Calculated properties

melt-quenched amorphous Ti0.9Si0.1O2 | r²SCAN (remark: a learned potential made the glass) | static relative permittivity εr 28.8
a-Fe0.34Co0.28Si0.14P0.24 | r²SCAN (remark: a learned potential made the glass) | dens. 6.816 g cm⁻³ | mean coordination number ⟨r⟩ 11.1 | bond length averaged over all bonds 2.489 Å | formation energy E_f -0.205 eV atom⁻¹
melt-quenched amorphous Hf0.85Nb0.1Al0.05O2.02 | r2SCAN with HSE06's shift (remark: a learned potential made the glass) | computed Tauc optical gap 4.47 eV | index of refraction (n) for 633 nm light 2.081
melt-quenched amorphous As0.39Se0.42S0.19 | r2SCAN with HSE06's shift (remark: a learned potential made the glass) | index of refraction (n) for 1550 nm light 2.723
melt-quenched amorphous silicon boron oxynitride (B/(Si+B) = 0.07, N/(N+O) = 0.65) | r²SCAN (remark: a learned potential made the glass) | static relative permittivity εr 6.92
melt-quenched amorphous Si0.56La0.3Mg0.08K0.06O1.68 | r2SCAN+rVV10 (remark: a learned potential made the glass) | dens. 3.814 g cm⁻³ | Young's modulus E 70.6 GPa | average number of nearest neighbors per cation 5.19 | bond length averaged over all bonds 2.129 Å | formation energy E_f -3.22 eV atom⁻¹
melt-quenched amorphous Al0.46Zr0.3Si0.15Hf0.09O1.77 | r²SCAN (remark: a learned potential made the glass) | static relative permittivity εr 13.2
melt-quenched amorphous Ge0.26Te0.45Se0.29 | r²SCAN (remark: a learned potential made the glass) | static relative permittivity εr 16.2